DFT results

## ZrNb2CN2 (I4/mmm)
GGA-PBEsol results
DOS within ~0.4 eV of EF: 0.392 states/eV per atom

## cubic scandium nitride (110), film 11.2 angstroms in thickness
r²SCAN results
ionization energy: 3.31 eV